## NH2O⁻-induced Si–Si cleavage of Si(SiH3)2F-SiH3 in water (cluster model for Si), 3 further explicit waters, etchant at 1 mol/L, associative path
ωB97M-V/SMD//B3LYP-D4 results
remark: this method missed its lab check; no saddle was found, so a constrained structure stands in for it
Gibbs energy of the first transition state relative to the separated reactants (Si-O forms, 25 °C): 27.2 kJ/mol

## OH⁻-induced Si–Si cleavage of SiH(SiH3)F-SiH3 in water (cluster model for Si), 3 further explicit waters, etchant at 1 mol/L, associative path
PBE0-D3(BJ)/SMD//B3LYP-D4 results
remark: this method missed its lab check
Gibbs energy of the first transition state relative to the separated reactants (Si-O forms and 2 H transfers, 25 °C): 32.2 kJ/mol

## Si–N bond cleavage by aqueous HF2⁻ in the silicon nitride cluster model SiF3-N(SiH3)2, no further explicit waters, etchant at 1 mol/L, associative path
ωB97M-V/SMD//B3LYP-D4 results
remark: this method missed its lab check; no saddle was found, so a constrained structure stands in for it; in ωB97M-V/SMD it lies below a neighboring minimum, so is no barrier from that side; with so few waters the separated reactants lie too high, so the etchant seems too reactive
Gibbs energy of the first transition state relative to the separated reactants (Si-F forms, 25 °C): 24.4 kJ/mol

## H3PO4-induced Ga–O bond scission in Ga(OH)2(H2O)-OSi(OH)3 (a cluster representing gallium silicate) in water, 3 further explicit waters, etchant at 1 mol/L, a path on which the metal first binds the new group
LC-ωPBE-D3(BJ)/SMD//B3LYP-D4 results
remark: this method missed its lab check; in ωB97M-V/SMD it lies below a neighboring minimum, so is no barrier from that side; includes the metal's uptake of water; the metal may hold too few waters; forms with a further bridge, which can be much lower, were left out
Gibbs energy of the first transition state relative to the separated reactants (Ga-O forms and H transfer, 25 °C): -2.4 kJ/mol
Gibbs energy of the third transition state relative to the separated reactants (H transfer, 25 °C): -28.1 kJ/mol